Calculated properties

When InS (indium sulfide) (space group Pnnm, #58) (strained +4.5% in shear between [010] and [001]) is calculated with GLLB-SC, the harmonic mean of the directional hole effective masses is 0.603 m_e. When ordered Cu₂SnTe₂.₅S₀.₅ (space group Cm, #8) is calculated with r2SCAN, the formation energy is -0.1 eV atom⁻¹. When Ca₂ZnIn₂ intermetallic (space group C2/m, #12) is calculated with r2SCAN, the V/N is 27 A^3/atom. When ScNi2TaO6 (space group R3) is calculated with CHGNet 0.3.0 (machine-learned potential), the compression modulus is 135 GPa. We ran r2SCAN on Ni₃Ru₃Ge₂Si₂ (space group Cm, #8) ((010) plane strained biaxially by -1%) and found that its V/N is 14 A^3/atom. When SnTe₂ (tin telluride) (space group P3̄m1, #164) is calculated with rev-vdW-DF2, the formation energy is -0.1 eV atom⁻¹. We ran LDA on PbSnZnSe3 (space group P3m1) (remark: doubtful: it includes the strain energy of another functional's geometry) and found that its formation energy is -0.3 eV atom⁻¹. When EuCu₂Al₃ intermetallic (space group P6/mmm, #191) is calculated with PBEsol, the near-EF spin polarization is 76.80 % and the largest local magnetic moment (spin contribution) is 6.658 μB. We ran r²SCAN+rVV10 on Ga₂CuLiSe₂S₂ (space group C2, #5) and found that its effective mass of electrons is 0.20 m_e. We ran HSE06 on Ge₂Ga₂S₅ (space group P3̄m1, #164) (remark: doubtful: it includes the strain energy of another functional's geometry) and found that its formation energy is -0.4 eV atom⁻¹. When InSbSTe₂ (space group Cm, #8) is calculated with PBEsol, the DOS near EF (about ±0.2 eV) is 0.475 states/eV per atom. When YSb₂ (yttrium antimonide) (space group P4/nmm, #129) is calculated with PBEsol, the compression modulus is 68 GPa.